Relaxed structures from a DFT study of interstitial O near the interface of amorphous SiO2 on amorphous InGaZnO4 (model 2)

They can include metastable forms and reference structures, such as a clean host or a free molecule. Learned potentials proposed many of the starting structures, and made any amorphous part.

A periodic cell (Ga20In20O151Si35Zn20, charge +1, net moment 1 μB), relaxed in r2SCAN:
246
Lattice="11 0 0 0 11 0 0 0 26.7144" pbc="T T T"
O 4.791 3.326 0.004
O 3.482 9.064 0.138
In 10.992 9.067 0.109
Zn 9.04 1.208 0.314
O 6.995 1.554 0.279
In 8.514 5.986 0.362
O 7.311 4.064 0.595
Zn 10.73 3.55 0.717
O 6.885 9.559 0.723
O 6.689 6.972 0.788
Zn 5.909 0.207 0.995
O 9.742 10.556 1.022
Ga 2.542 10.539 1.117
Zn 2.643 7.566 1.246
O 9.646 7.788 1.274
O 3.934 6.247 1.698
O 4.242 0.034 1.786
Zn 2.38 2.557 1.777
O 1.42 9.197 1.82
O 9.543 2.434 1.865
O 1.042 4.076 2.079
O 1.64 0.86 2.181
O 9.134 5.344 2.257
In 8.413 9.281 2.289
Zn 10.581 0.729 2.502
Zn 10.657 6.67 2.518
In 5.681 6.659 2.64
In 7.895 3.457 2.665
O 3.58 3.359 2.967
O 1.475 6.868 2.953
In 2.807 5.249 3.208
O 6.604 2.016 3.404
O 7.452 7.653 3.455
Ga 4.577 10.266 3.466
O 8.944 10.837 3.56
O 6.742 5.081 3.68
Ga 1.65 8.614 3.663
O 3.55 8.754 3.69
O 6.396 10.199 3.683
In 0.041 3.615 3.848
Ga 8.458 5.995 3.97
Zn 4.818 2.407 4.053
Zn 1.927 0.844 4.316
O 0.164 1.641 4.273
O 4.419 6.253 4.43
O 3.878 0.626 4.496
Ga 7.36 0.684 4.472
O 9.138 4.089 4.486
O 10.027 6.808 4.51
O 0.929 10.028 4.632
O 1.532 4.657 5.093
Zn 6.896 8.694 5.119
Zn 10.079 0.09 5.185
Ga 5.702 5.141 5.372
Ga 3.719 7.719 5.471
O 4.548 3.643 5.623
O 1.801 7.781 5.553
O 8.648 1.361 5.678
O 5.047 9.015 5.936
O 6.674 6.732 6.104
O 8.324 9.574 6.09
O 6.195 0.948 6.218
Ga 2.746 3.624 6.152
In 0.234 6.344 6.18
O 2.348 1.802 6.27
O 7.021 4.224 6.431
In 4.317 0.07 6.517
In 9.042 3.256 6.483
Ga 1.093 9.479 6.478
O 10.989 10.965 6.948
O 4.009 6.659 7.026
O 9.542 5.317 7.151
O 2.71 9.868 7.248
Zn 7.877 0.395 7.314
Zn 6.151 2.676 7.281
Ga 7.729 5.793 7.339
Ga 0.889 1.481 7.425
O 10.867 8.312 7.442
O 10.908 3.031 7.454
Zn 5.595 7.752 7.48
Ga 9.044 8.833 7.579
O 2.789 4.116 7.912
O 8.033 2.27 8.155
O 1.077 6.094 8.198
Ga 2.985 5.962 8.364
O 8.183 7.409 8.365
O 4.43 0.622 8.572
Zn 0.098 4.467 8.766
O 8.374 10.123 8.779
Zn 3.346 2.501 8.865
O 5.396 3.057 9.008
O 5.424 8.749 9.029
O 1.682 1.412 9.085
O 7.191 5.235 9.076
Ga 0.665 7.812 9.233
In 3.546 9.714 9.166
O 2.583 7.745 9.531
Ga 8.601 2.693 9.835
O 4.174 5.749 9.805
Ga 8.721 6.157 9.816
Ga 5.654 4.636 9.924
O 0.503 9.571 10.016
Zn 9.827 10.562 10.024
O 9.964 1.496 10.156
O 9.488 4.373 10.171
O 10.33 7.058 10.234
In 7.033 8.922 10.292
In 5.266 1.333 10.433
Ga 0.697 1.975 10.506
O 3.673 2.625 10.846
O 1.036 3.814 10.78
O 3.491 10.597 11.042
O 7.349 2.142 11.107
Ga 3.7 7.075 11.117
O 7.882 7.101 11.178
O 6.089 10.606 11.291
O 8.725 9.718 11.513
Ga 2.73 3.912 11.643
In 1.569 10.111 11.719
O 5.895 4.723 11.756
O 5.307 7.855 11.841
Zn 10.572 4.662 11.917
O 0.91 1.095 12.087
O 2.969 5.683 12.214
In 9.652 7.931 12.247
O 2.708 8.262 12.256
In 7.617 0.377 12.428
Zn 6.917 3.375 12.68
In 4.394 9.631 12.732
In 6.681 6.398 12.765
O 10.777 6.288 12.852
Zn 1.456 7.056 13.157
O 0.315 9.05 13.277
O 2.566 3.423 13.414
O 6.162 1.815 13.463
O 8.072 4.72 13.54
O 10.341 3.453 13.589
O 8.972 0.667 13.842
O 8.158 7.551 13.827
O 2.453 10.485 13.774
In 0.946 2.087 13.879
In 3.443 5.091 14.239
O 5.583 10.455 14.172
O 5.264 6.228 14.398
Si 1.149 9.85 14.457
Si 9.177 4.074 14.567
Si 5.597 0.969 14.736
O 0.178 0.066 14.96
O 2.161 6.518 15.074
Si 9.542 10.926 15.123
O 4.16 1.544 15.239
O 9.031 9.422 15.333
O 8.322 2.973 15.398
Si 8.164 8.071 15.356
O 4.018 8.259 15.595
O 1.622 2.444 15.729
Si 5.287 7.255 15.688
O 1.428 8.929 15.745
O 9.853 4.978 15.761
O 6.594 8.161 15.783
O 6.608 1.09 16.009
Si 2.517 7.784 16.041
Si 3.149 2.42 16.125
O 3.818 4.012 16.131
Si 8 1.787 16.439
O 9.202 0.719 16.477
O 8.802 7.17 16.519
O 5.056 6.25 16.944
Si 9.401 5.796 17.088
Si 4.664 4.745 17.366
O 5.971 3.874 17.607
O 2.543 7.556 17.628
O 3.166 1.994 17.674
O 7.982 2.341 17.95
O 8.296 4.995 17.967
O 10.565 6.188 18.152
O 0.747 0.823 18.416
Si 7.378 3.748 18.401
O 3.757 4.769 18.681
Si 2.021 1.811 18.789
Si 2.585 7.946 19.196
O 1.387 3.219 19.28
O 9.865 9.821 19.268
O 2.999 9.475 19.511
Si 10.859 0.095 19.57
Si 10.856 6.578 19.703
O 1.142 7.544 19.787
O 2.891 1.119 19.972
O 7.145 3.665 19.987
O 3.674 7.05 19.965
Si 3.817 5.465 20.146
O 9.927 1.171 20.374
O 9.691 7.465 20.429
O 0.098 5.186 20.531
Si 9.289 9.028 20.602
O 0.959 10.548 20.644
Si 2.559 10.649 20.55
Si 1.246 4.036 20.669
O 5.24 5.28 20.835
O 2.642 4.79 21.015
O 7.694 9.083 20.975
Si 6.52 4.426 21.247
O 7.665 5.49 21.712
Si 9.401 0.614 21.81
O 0.969 2.947 21.835
O 7.779 0.571 21.93
O 9.815 9.999 21.856
O 3.186 10.584 22.016
Si 7.226 10.052 22.223
O 5.635 9.939 22.306
O 6.058 3.382 22.379
O 10.04 1.53 22.969
Si 4.416 10.705 23.033
Si 8.246 6.023 23.088
Si 0.426 2.335 23.217
O 8.857 7.489 23.2
O 4.946 1.195 23.379
Si 5.395 2.712 23.677
O 9.309 5.026 23.714
O 7.787 9.72 23.731
O 6.777 5.881 23.991
O 1.393 1.351 24.079
O 4.031 3.443 24.223
O 0.287 3.558 24.248
O 0.772 6.071 24.331
Si 8.841 8.663 24.354
O 3.933 10.01 24.404
Si 10.635 4.955 24.625
O 3.088 7.457 24.737
O 6.521 2.874 24.848
O 10.239 9.153 24.897
O 6.877 5.574 25.274
Si 1.976 6.449 25.37
O 5.507 8.267 25.441
Si 3.943 8.708 25.354
O 8.074 7.94 25.646
Si 1.235 1.357 25.708
Si 3.496 3.624 25.741
O 2.721 5.044 25.85
O 10.143 4.972 26.183
O 10.818 1.909 26.273
O 2.422 2.45 26.28
O 1.547 10.876 26.272
Si 6.401 3.014 26.47
Si 6.699 8.25 26.496
O 1.259 7.201 26.607

A periodic cell (Ga20In20O151Si35Zn20, charge -1, net moment 1 μB), relaxed in r2SCAN:
246
Lattice="11 0 0 0 11 0 0 0 26.7144" pbc="T T T"
O 5.73 1.524 0.029
Zn 9.396 1.158 0.117
O 3.518 9.036 0.142
In 10.997 9.027 0.073
In 8.59 5.926 0.165
Zn 10.92 3.595 0.664
O 7.074 3.904 0.728
O 6.69 6.734 0.783
O 6.791 9.372 0.885
Zn 5.761 10.918 0.855
O 9.843 10.545 1.011
Zn 2.639 7.578 1.23
O 9.702 7.743 1.231
Ga 2.557 10.541 1.172
In 5.473 5.101 1.541
O 3.776 6.146 1.621
Zn 2.628 2.586 1.723
O 1.41 9.226 1.83
O 9.78 2.454 1.868
O 4.213 10.892 1.911
O 1.225 4.033 2.108
O 9.17 5.25 2.091
O 1.727 0.961 2.19
In 8.47 9.213 2.286
Zn 10.64 0.709 2.504
Zn 10.668 6.609 2.46
In 8.014 3.305 2.612
O 4.035 3.535 2.629
O 1.47 6.882 2.917
In 2.796 5.258 3.246
O 6.681 1.918 3.364
O 6.703 4.988 3.481
O 7.752 7.694 3.533
O 8.99 10.82 3.522
Ga 4.601 10.145 3.555
Ga 8.407 5.984 3.737
Ga 1.61 8.591 3.663
In 0.033 3.549 3.751
O 3.472 8.723 3.799
O 6.412 10.127 3.767
Zn 4.878 2.33 3.939
Zn 1.952 0.794 4.296
O 0.204 1.602 4.327
Ga 7.397 0.592 4.44
O 9.122 3.977 4.398
O 10.095 6.525 4.426
O 3.895 0.614 4.489
O 4.23 6.105 4.564
O 0.905 10.004 4.646
O 1.566 4.539 5.041
Zn 6.917 8.581 5.06
Zn 10.094 0.062 5.179
Ga 5.712 5.12 5.15
O 4.587 3.528 5.524
Ga 3.694 7.662 5.47
O 1.729 7.743 5.582
O 8.632 1.289 5.678
O 5.026 9.008 5.934
Ga 2.807 3.568 6.107
In 0.233 6.277 6.132
O 6.604 6.701 6.061
O 8.284 9.566 6.113
O 6.164 0.937 6.258
O 2.389 1.753 6.329
O 7.01 4.213 6.325
In 9.006 3.212 6.397
In 4.291 0.055 6.519
Ga 1.075 9.433 6.488
O 10.978 10.929 6.974
Zn 6.091 2.703 7.191
O 9.512 5.273 7.154
O 3.921 6.816 7.153
Zn 7.815 0.365 7.299
Ga 7.675 5.76 7.266
O 2.672 9.869 7.278
Ga 0.876 1.458 7.412
O 10.865 2.99 7.416
Zn 5.595 7.779 7.453
O 10.836 8.289 7.479
Ga 9.021 8.823 7.577
O 2.85 4.104 7.854
O 8.005 2.27 8.124
O 1.043 6.054 8.203
O 8.148 7.379 8.316
Ga 2.946 5.924 8.369
O 4.393 0.59 8.601
Zn 10.915 4.492 8.644
Zn 3.313 2.478 8.845
O 8.341 10.103 8.804
O 5.381 3.046 8.967
O 7.133 5.231 9.032
O 1.635 1.43 9.101
O 5.413 8.724 9.056
Ga 0.623 7.786 9.236
In 3.531 9.669 9.168
O 2.521 7.74 9.612
Ga 8.563 2.691 9.796
Ga 8.652 6.162 9.773
Ga 5.606 4.625 9.896
O 4.091 5.703 9.855
Zn 9.805 10.574 10.013
O 0.435 9.534 10.073
O 9.921 1.504 10.19
O 9.443 4.374 10.152
O 10.279 7.029 10.227
In 7.016 8.96 10.294
In 5.267 1.334 10.395
Ga 0.658 1.99 10.523
O 3.682 2.635 10.832
O 1.02 3.799 10.863
O 7.322 2.145 11.096
Ga 3.649 7.073 11.149
O 3.466 10.559 11.057
O 7.847 7.122 11.155
O 6.068 10.624 11.329
O 8.703 9.74 11.537
Ga 2.732 3.906 11.65
O 5.894 4.731 11.731
In 1.547 10.1 11.733
Zn 10.55 4.684 11.892
O 5.263 7.851 11.876
O 0.887 1.089 12.099
In 9.642 7.942 12.212
O 2.94 5.675 12.261
O 2.685 8.26 12.331
In 7.622 0.404 12.437
Zn 6.91 3.388 12.658
In 6.667 6.41 12.746
In 4.384 9.647 12.757
O 10.748 6.3 12.853
Zn 1.436 7.032 13.184
O 0.273 9.069 13.302
O 2.624 3.383 13.426
O 6.184 1.842 13.502
O 8.077 4.731 13.52
O 10.349 3.468 13.615
O 8.15 7.578 13.813
O 2.419 10.512 13.802
O 8.976 0.753 13.853
In 0.963 2.096 13.882
O 5.594 10.474 14.204
In 3.457 5.061 14.262
O 5.278 6.194 14.406
Si 1.118 9.858 14.475
Si 9.175 4.103 14.567
Si 5.614 0.991 14.766
O 0.153 0.067 15.013
Si 9.511 0.001 15.143
O 2.158 6.48 15.093
O 4.158 1.53 15.25
Si 8.159 8.114 15.336
O 8.928 9.519 15.32
O 8.297 3.046 15.439
O 4.023 8.222 15.589
O 1.639 2.467 15.739
O 9.851 5.029 15.743
Si 5.297 7.223 15.691
O 1.43 8.907 15.74
O 6.597 8.135 15.794
Si 2.517 7.761 16.036
O 6.597 1.161 16.063
Si 3.162 2.406 16.15
O 3.872 3.981 16.17
O 9.184 0.801 16.502
Si 7.984 1.877 16.501
O 8.886 7.263 16.486
O 5.098 6.221 16.95
Si 9.39 5.853 17.064
Si 4.646 4.75 17.433
O 2.555 7.526 17.619
O 3.178 1.941 17.687
O 5.903 3.889 17.883
O 8.203 5.1 17.867
O 7.98 2.451 18.012
O 10.534 6.164 18.169
O 0.753 0.813 18.448
Si 7.397 3.863 18.517
O 3.631 4.871 18.655
Si 2.04 1.783 18.818
Si 2.56 7.952 19.178
O 1.445 3.217 19.264
O 9.878 9.799 19.287
O 2.979 9.489 19.427
Si 10.866 0.072 19.601
Si 10.852 6.563 19.717
O 1.106 7.575 19.746
O 2.903 1.089 20.008
O 3.623 7.091 20.015
O 7.394 3.937 20.126
Si 3.819 5.505 20.145
O 9.953 1.14 20.426
O 9.682 7.435 20.447
O 0.171 5.175 20.512
Si 2.568 10.602 20.547
Si 9.307 9.005 20.632
Si 1.308 4.019 20.667
O 5.311 5.36 20.671
O 0.973 10.51 20.653
O 2.703 4.769 21.044
O 7.716 9.102 20.974
Si 6.459 4.461 21.351
O 1.039 2.873 21.77
Si 9.481 0.578 21.887
O 9.862 9.952 21.884
O 7.864 0.56 22.023
O 3.182 10.404 21.999
O 5.702 3.235 22.066
O 5.667 10.006 22.262
Si 7.262 10.044 22.251
O 7.262 5.375 22.384
O 10.197 1.475 23.017
Si 4.403 10.661 23.014
Si 0.591 2.296 23.206
O 4.728 1.196 23.317
O 9.585 4.864 23.424
O 8.779 7.291 23.437
Si 5.179 2.725 23.502
Si 8.236 5.758 23.618
O 7.78 9.627 23.728
O 1.582 1.307 24.038
O 3.836 3.506 24.034
O 0.6 3.56 24.193
O 0.789 6.155 24.195
Si 8.806 8.579 24.426
O 4.041 9.961 24.41
Si 10.786 4.905 24.484
O 6.337 2.997 24.575
O 3.09 7.497 24.669
O 10.224 9.142 24.874
O 7.643 5.501 25.07
Si 1.935 6.533 25.277
Si 3.985 8.669 25.365
O 5.509 8.128 25.499
Si 3.492 3.788 25.59
Si 1.478 1.378 25.674
O 2.597 5.112 25.761
O 8.087 8.07 25.817
O 7.869 1.912 26.135
O 10.332 4.917 26.061
O 0.078 1.958 26.231
O 2.633 2.491 26.245
Si 6.452 2.886 26.221
O 1.726 10.906 26.262
O 4.871 3.886 26.439
O 1.256 7.275 26.536
Si 6.662 8.079 26.607

A periodic cell (Ga20In20O151Si35Zn20, charge -1, net moment 1 μB), relaxed in r2SCAN:
246
Lattice="11 0 0 0 11 0 0 0 26.7144" pbc="T T T"
In 8.461 5.871 0.119
In 10.957 9.053 0.061
O 6.975 1.465 0.223
O 3.468 9.134 0.179
Zn 9.01 1.164 0.273
Zn 10.825 3.478 0.53
O 7.493 3.911 0.469
O 6.699 6.931 0.762
O 6.764 9.501 0.936
Zn 5.83 0.181 0.958
O 9.684 10.529 1.031
Ga 2.453 10.581 1.13
Zn 2.633 7.599 1.235
O 9.69 7.77 1.252
Zn 2.454 2.571 1.536
O 3.922 6.262 1.682
O 4.179 0.089 1.809
O 9.649 2.435 1.888
O 1.409 9.184 1.861
O 1.022 4.155 1.985
O 9.072 5.355 2.136
O 1.572 0.878 2.236
In 8.458 9.22 2.275
Zn 10.703 6.554 2.353
Zn 10.567 0.684 2.48
In 7.931 3.451 2.575
In 5.69 6.66 2.595
O 3.483 3.288 2.948
O 1.467 6.845 2.966
In 2.783 5.213 3.139
O 6.619 2.034 3.373
O 7.441 7.653 3.469
Ga 4.542 10.278 3.455
O 6.744 5.071 3.632
O 8.939 10.801 3.569
In 0.021 3.541 3.673
Ga 1.62 8.598 3.659
O 3.533 8.76 3.724
O 6.344 10.209 3.767
Ga 8.481 6 3.858
Zn 4.806 2.402 3.982
Zn 1.917 0.854 4.243
Ga 7.358 0.678 4.421
O 0.168 1.658 4.392
O 9.159 4.091 4.416
O 4.42 6.244 4.41
O 3.853 0.638 4.498
O 10.033 6.797 4.455
O 0.911 10.015 4.653
O 1.519 4.621 5.065
Zn 6.861 8.698 5.116
Zn 10.088 0.098 5.176
Ga 5.724 5.133 5.315
Ga 3.718 7.706 5.45
O 4.562 3.638 5.579
O 1.794 7.774 5.565
O 8.613 1.338 5.658
O 5.02 9.012 5.985
Ga 2.756 3.618 6.112
In 0.263 6.297 6.075
O 6.645 6.723 6.124
O 8.277 9.573 6.125
O 6.159 0.962 6.247
O 2.409 1.792 6.346
In 9.055 3.237 6.391
O 7.045 4.218 6.397
In 4.274 0.094 6.511
Ga 1.082 9.473 6.48
O 3.979 6.674 7.039
O 10.97 10.96 6.973
O 9.558 5.299 7.132
Zn 6.151 2.688 7.25
Zn 7.838 0.378 7.284
Ga 7.734 5.78 7.312
O 2.68 9.888 7.283
Ga 0.894 1.475 7.413
O 10.877 2.999 7.449
Zn 5.573 7.746 7.489
O 10.863 8.316 7.46
Ga 9.048 8.831 7.577
O 2.809 4.111 7.882
O 8.045 2.267 8.127
O 1.069 6.097 8.175
Ga 2.968 5.938 8.354
O 8.201 7.393 8.354
O 4.429 0.602 8.6
Zn 10.974 4.524 8.634
Zn 3.334 2.491 8.841
O 8.369 10.118 8.797
O 5.4 3.059 8.99
O 1.663 1.419 9.099
O 7.18 5.24 9.067
O 5.418 8.706 9.077
Ga 0.657 7.803 9.217
In 3.55 9.701 9.172
O 2.569 7.747 9.564
Ga 8.603 2.703 9.797
O 4.143 5.735 9.824
Ga 8.703 6.173 9.807
Ga 5.641 4.638 9.91
Zn 9.846 10.58 10
O 9.491 4.387 10.144
O 0.489 9.553 10.056
O 9.95 1.51 10.203
O 10.331 7.047 10.239
In 7.053 8.964 10.284
In 5.279 1.339 10.417
Ga 0.691 1.998 10.516
O 3.691 2.635 10.835
O 1.055 3.808 10.854
O 7.351 2.167 11.093
Ga 3.688 7.083 11.131
O 3.505 10.581 11.065
O 7.88 7.134 11.171
O 6.112 10.628 11.324
O 8.748 9.748 11.526
Ga 2.759 3.916 11.654
O 5.898 4.741 11.748
In 1.578 10.108 11.738
Zn 10.594 4.703 11.88
O 5.292 7.856 11.885
O 0.924 1.095 12.093
O 2.979 5.687 12.249
In 9.67 7.952 12.229
O 2.709 8.267 12.294
In 7.672 0.423 12.416
Zn 6.928 3.396 12.663
In 6.688 6.42 12.759
In 4.417 9.649 12.76
O 10.78 6.31 12.86
Zn 1.468 7.051 13.185
O 0.313 9.057 13.318
O 2.639 3.402 13.429
O 6.197 1.835 13.484
O 8.104 4.76 13.487
O 10.372 3.492 13.586
O 9.043 0.791 13.813
O 8.162 7.602 13.817
O 2.455 10.496 13.802
In 0.968 2.113 13.863
O 5.615 10.471 14.217
In 3.48 5.076 14.263
O 5.306 6.195 14.43
Si 9.201 4.133 14.536
Si 1.156 9.854 14.49
Si 5.632 0.995 14.761
O 0.182 0.061 15.008
Si 9.54 0.032 15.118
O 2.191 6.503 15.096
O 4.174 1.529 15.25
Si 8.188 8.141 15.338
O 8.888 9.58 15.288
O 8.309 3.07 15.382
O 4.062 8.223 15.637
O 1.637 2.458 15.718
O 9.88 5.05 15.716
Si 5.322 7.205 15.732
O 1.473 8.921 15.766
O 6.644 8.085 15.854
O 6.627 1.187 16.047
Si 3.158 2.397 16.137
Si 2.55 7.765 16.07
O 3.865 3.971 16.164
O 9.018 7.333 16.449
O 9.22 0.847 16.469
Si 8.015 1.914 16.465
Si 9.416 5.889 17.028
O 5.074 6.199 16.979
Si 4.629 4.72 17.443
O 3.143 1.932 17.672
O 8.141 5.181 17.733
O 2.564 7.509 17.651
O 5.902 3.87 17.874
O 8.035 2.521 17.961
O 10.517 6.125 18.19
O 0.731 0.745 18.411
Si 7.419 3.925 18.445
O 3.611 4.788 18.667
Si 1.999 1.736 18.794
Si 2.585 7.868 19.233
O 1.375 3.144 19.284
O 9.831 9.756 19.278
O 3.006 9.398 19.524
Si 10.838 0.022 19.575
Si 10.835 6.51 19.745
O 1.131 7.469 19.79
O 2.88 1.033 19.961
O 7.486 4.051 20.043
O 3.659 6.979 20.033
Si 3.784 5.383 20.177
O 9.931 1.121 20.365
O 0.097 5.104 20.527
O 9.681 7.415 20.463
Si 9.264 8.979 20.639
O 0.946 10.453 20.622
Si 2.544 10.571 20.557
Si 1.229 3.94 20.692
O 5.233 5.11 20.757
O 2.622 4.699 21.049
O 7.669 9.046 20.994
Si 6.586 4.465 21.33
Si 9.388 0.595 21.814
O 0.977 2.812 21.816
O 7.764 0.546 21.875
O 9.805 9.975 21.856
O 3.149 10.499 22.023
O 6.207 3.152 22.171
O 7.332 5.55 22.232
Si 7.202 10.041 22.23
O 5.607 9.963 22.328
O 10.01 1.532 22.959
Si 4.374 10.737 23.034
Si 0.448 2.255 23.245
O 4.824 1.258 23.274
O 9.625 5.036 23.384
O 8.759 7.439 23.37
Si 5.497 2.69 23.54
Si 8.255 5.902 23.509
O 7.788 9.766 23.721
O 4.314 3.698 24.008
O 1.324 1.193 24.095
O 0.467 3.526 24.221
O 0.903 6.101 24.237
Si 8.807 8.693 24.394
Si 10.788 4.944 24.489
O 3.908 10.155 24.455
O 6.641 2.7 24.712
O 3.087 7.64 24.7
O 10.241 9.187 24.843
O 7.599 5.581 24.932
O 5.242 5.869 25.25
Si 2.032 6.554 25.306
Si 4.315 4.532 25.412
Si 3.947 8.841 25.387
O 5.527 8.498 25.488
Si 1.148 1.241 25.741
O 2.866 5.191 25.738
O 8.085 8.178 25.782
O 10.265 4.962 26.046
O 10.649 1.815 26.138
Si 6.518 2.938 26.326
O 1.349 10.715 26.313
O 2.256 2.183 26.427
O 4.975 3.488 26.525
O 1.281 7.225 26.57
Si 6.676 8.279 26.567

A periodic cell (Ga20In20O151Si35Zn20), relaxed in r2SCAN:
246
Lattice="11 0 0 0 11 0 0 0 26.7144" pbc="T T T"
In 0.043 9.077 0.045
O 7.049 4.279 0.099
In 8.559 6.115 0.074
O 3.482 9.105 0.136
Zn 9.006 1.145 0.246
O 7.009 1.647 0.242
Zn 10.643 3.56 0.616
O 6.766 7.118 0.722
O 6.865 9.72 0.913
O 9.764 10.535 1.017
Ga 2.572 10.558 1.115
Zn 2.701 7.592 1.246
O 9.743 7.751 1.196
Zn 6.083 0.469 1.474
O 6.492 4.25 1.47
Zn 2.332 2.588 1.689
O 3.955 6.219 1.66
O 4.26 0.036 1.841
O 9.496 2.405 1.786
O 1.442 9.203 1.816
O 0.982 4.087 2.003
O 9.065 5.318 2.073
O 1.639 0.877 2.153
Zn 10.724 6.488 2.317
In 8.484 9.185 2.263
Zn 10.572 0.718 2.44
In 5.834 6.314 2.418
In 7.928 3.356 2.768
O 1.487 6.83 2.908
O 3.497 3.307 2.987
In 2.856 5.255 3.185
O 6.558 1.794 3.27
O 7.497 7.576 3.417
Ga 4.531 10.184 3.478
Ga 1.592 8.574 3.634
O 8.914 10.768 3.556
O 3.484 8.706 3.711
In 0.122 3.593 3.824
O 6.826 5.03 3.843
Ga 8.523 5.98 3.845
O 6.337 10.104 3.768
Zn 4.787 2.341 4.011
O 0.151 1.608 4.223
Zn 1.92 0.811 4.26
O 9.204 4.033 4.431
O 4.446 6.202 4.395
O 10.108 6.71 4.414
O 3.854 0.574 4.511
Ga 7.332 0.552 4.495
O 0.895 9.997 4.62
Zn 10.082 0.092 5.139
O 1.563 4.635 5.086
Zn 6.867 8.575 5.083
Ga 5.706 5.144 5.4
Ga 3.708 7.66 5.415
O 1.779 7.755 5.549
O 8.615 1.341 5.638
O 4.586 3.586 5.605
O 4.997 8.97 5.953
Ga 2.779 3.591 6.128
In 0.247 6.318 6.135
O 8.251 9.539 6.099
O 6.177 0.92 6.228
O 6.632 6.729 6.176
O 2.326 1.787 6.256
In 9.023 3.237 6.444
In 4.304 0.018 6.514
O 7.031 4.209 6.474
Ga 1.075 9.462 6.461
O 10.961 10.957 6.927
O 3.975 6.615 7.004
O 9.547 5.302 7.13
Zn 7.868 0.373 7.302
Zn 6.133 2.653 7.272
O 2.663 9.883 7.276
Ga 0.877 1.465 7.412
O 10.877 3.004 7.433
Ga 7.729 5.785 7.356
O 10.853 8.303 7.441
Zn 5.526 7.744 7.498
Ga 9.03 8.821 7.567
O 2.803 4.085 7.892
O 8.037 2.239 8.144
O 1.068 6.079 8.189
Ga 2.969 5.924 8.353
O 8.206 7.391 8.381
O 4.417 0.612 8.575
Zn 0.01 4.487 8.688
O 8.372 10.11 8.784
Zn 3.335 2.476 8.857
O 5.403 3.046 9.013
O 1.657 1.411 9.085
O 7.193 5.232 9.103
O 5.399 8.74 9.057
Ga 0.658 7.805 9.223
In 3.516 9.716 9.178
O 2.573 7.738 9.536
Ga 8.595 2.689 9.819
O 4.163 5.741 9.802
Ga 8.72 6.165 9.833
Ga 5.647 4.629 9.928
O 0.506 9.568 10.024
Zn 9.835 10.563 10.011
O 9.955 1.496 10.178
O 9.493 4.371 10.156
O 10.338 7.055 10.248
In 7.032 8.941 10.29
In 5.266 1.329 10.43
Ga 0.689 1.987 10.514
O 3.671 2.622 10.838
O 1.039 3.81 10.82
O 7.348 2.155 11.106
Ga 3.696 7.082 11.112
O 3.494 10.601 11.061
O 7.883 7.124 11.186
O 6.099 10.617 11.313
O 8.732 9.739 11.518
Ga 2.739 3.913 11.643
In 1.565 10.119 11.734
O 5.885 4.734 11.764
Zn 10.581 4.674 11.912
O 5.298 7.861 11.859
O 0.915 1.106 12.099
O 2.976 5.686 12.219
In 9.66 7.95 12.25
O 2.703 8.269 12.263
In 7.644 0.401 12.432
Zn 6.924 3.389 12.675
In 6.688 6.414 12.767
In 4.399 9.643 12.755
O 10.772 6.299 12.857
Zn 1.468 7.034 13.141
O 0.295 9.078 13.285
O 2.608 3.415 13.417
O 6.189 1.832 13.483
O 8.086 4.743 13.517
O 10.35 3.473 13.612
O 8.997 0.752 13.845
O 8.161 7.594 13.829
O 2.442 10.491 13.794
In 0.962 2.108 13.888
In 3.484 5.077 14.241
O 5.599 10.475 14.198
O 5.289 6.223 14.408
Si 1.133 9.858 14.473
Si 9.18 4.114 14.57
Si 5.62 0.993 14.759
O 0.174 0.077 15
O 2.172 6.495 15.041
Si 9.53 0.01 15.143
O 4.169 1.548 15.239
O 8.954 9.527 15.328
O 8.298 3.053 15.431
Si 8.163 8.133 15.352
O 4.021 8.237 15.593
O 1.651 2.484 15.732
O 9.852 5.042 15.741
Si 5.302 7.247 15.7
O 1.425 8.904 15.737
O 6.597 8.168 15.797
O 6.611 1.159 16.049
Si 2.514 7.755 16.017
Si 3.177 2.431 16.138
O 3.886 4.007 16.15
O 9.203 0.819 16.495
Si 7.99 1.883 16.497
O 8.871 7.268 16.5
O 5.108 6.239 16.954
Si 9.39 5.86 17.067
Si 4.654 4.765 17.426
O 2.537 7.473 17.592
O 3.187 1.989 17.679
O 5.911 3.899 17.867
O 8.216 5.097 17.879
O 7.977 2.452 18.009
O 10.542 6.18 18.157
O 0.753 0.833 18.377
Si 7.397 3.865 18.516
O 3.642 4.868 18.653
Si 2.025 1.809 18.784
Si 2.556 7.941 19.14
O 9.835 9.828 19.218
O 1.416 3.227 19.264
O 2.962 9.49 19.335
Si 10.843 0.093 19.516
Si 10.846 6.588 19.703
O 1.108 7.587 19.735
O 2.88 1.095 19.969
O 3.622 7.096 19.992
O 7.377 3.936 20.127
Si 3.808 5.509 20.142
O 9.936 1.198 20.304
O 9.679 7.477 20.418
O 0.149 5.2 20.506
Si 2.539 10.595 20.457
Si 9.277 9.045 20.577
O 0.943 10.509 20.566
Si 1.279 4.039 20.66
O 5.286 5.353 20.703
O 7.687 9.103 20.949
O 2.682 4.778 21.034
Si 6.499 4.533 21.359
Si 9.373 0.666 21.738
O 7.747 0.613 21.808
O 0.997 2.914 21.787
O 9.809 10.056 21.793
O 3.18 10.362 21.891
O 5.814 3.335 22.2
Si 7.239 10.09 22.192
O 7.359 5.527 22.268
O 5.657 9.907 22.335
O 9.996 1.601 22.894
Si 4.349 10.613 22.954
O 4.729 1.16 23.186
Si 0.429 2.318 23.169
O 8.815 7.547 23.316
O 9.677 5.124 23.359
Si 5.203 2.653 23.507
Si 8.312 6.005 23.49
O 7.884 9.884 23.677
O 1.313 1.241 24.02
O 3.869 3.395 24.114
O 0.448 3.532 24.221
O 0.984 6.069 24.258
O 3.829 9.987 24.34
Si 8.891 8.799 24.351
Si 10.804 4.974 24.484
O 6.364 2.728 24.656
O 3.275 7.403 24.811
O 10.347 9.243 24.818
O 7.678 5.803 24.927
Si 2.093 6.439 25.378
Si 3.997 8.758 25.369
O 5.595 8.526 25.465
Si 1.141 1.296 25.648
Si 3.385 3.545 25.65
O 8.161 8.379 25.769
O 2.758 5.007 25.886
O 10.265 4.987 26.037
O 10.718 1.858 26.182
O 2.288 2.423 26.22
Si 6.258 2.916 26.256
O 1.514 10.859 26.28
O 4.67 3.128 26.583
O 1.334 7.206 26.581
Si 6.748 8.491 26.563
